crystal & case & theory & remark & isotropic ⁶⁹Ga hyperfine coupling [MHz] & principal ⁶⁹Ga hyperfine value (smallest in size) [MHz] & principal ⁶⁹Ga hyperfine value (middle in size) [MHz] & principal ⁶⁹Ga hyperfine value (largest in size) [MHz] \\
\hline
amorphous In-Ga oxide (In:Ga = 1:5) & Ga atom (neighbours O at 1.84, 1.88, 1.92 and 1.92 Å; nearest metal Ga at 2.99 Å; 1.81 Å from the defect) at an O vacancy (charge +1; the missing O was bonded to 3 Ga; nearest metals Ga at 1.8 Å, Ga at 1.8 Å, Ga at 2.1 Å, Ga at 3.6 Å and Ga at 3.7 Å) & HSE06 on r2SCAN geometries & not checked against measurements; a learned potential made the glass; this method's Ga and In couplings were 30 to 70% too small in two measured radicals; the isotropic part lacks core polarization; this form is never the stable one in HSE06 & 145 & 136 & 138 & 163 \\
a-Ga$_2$O$_3$ & Ga atom (neighbours O at 1.82, 1.86, 1.86 and 1.87 Å; nearest metal Ga at 3.11 Å; 4.95 Å from the defect) at an O vacancy holding one H (charge 0; as H on metal; the missing O was bonded to 3 Ga; nearest metals Ga at 1.1 Å, Ga at 1.8 Å, Ga at 3.0 Å, Ga at 3.5 Å and Ga at 3.7 Å) & LAK on r2SCAN geometries & not checked against measurements; a learned potential made the glass; the isotropic part lacks core polarization; this form is never the stable one in HSE06 & 11.6 & 10.9 & 11.1 & 12.7 \\
amorphous Ga-Zn oxide (Ga:Zn = 5:1) & Ga atom (neighbours O at 1.83, 1.83, 1.89 and 1.92 Å; nearest metal Zn at 2.85 Å; 4.58 Å from the defect) at an O vacancy holding one H (charge 0; as H on metal; the missing O was bonded to 3 Ga; nearest metals Ga at 1.3 Å, Ga at 1.7 Å, Ga at 2.8 Å, Ga at 3.3 Å and Ga at 3.5 Å) & HSE06 on r2SCAN geometries & not checked against measurements; a learned potential made the glass; this method's Ga and In couplings were 30 to 70% too small in two measured radicals; the isotropic part lacks core polarization; this form is never the stable one in HSE06 & 69.7 & 65.7 & 66.1 & 77.2 \\
a-InGaZnO$_4$ & Ga atom (neighbours O at 1.82, 1.83 and 1.83 Å; H at 1.66 Å; nearest metal Ga at 2.84 Å; 1.66 Å from the defect) at an O vacancy holding one H (charge 0; as H on metal; the missing O was bonded to 1 Ga and 2 Zn; nearest metals Zn at 1.9 Å, Ga at 1.9 Å, Zn at 2.2 Å, Ga at 2.8 Å and Zn at 2.9 Å) & r2SCAN meta-GGA & not checked against measurements; a learned potential made the glass; the structure isn't a minimum in HSE06; this method's Ga and In couplings were 30 to 70% too small in two measured radicals; the isotropic part lacks core polarization; this form is never the stable one in HSE06 & 205 & 193 & 193 & 231 \\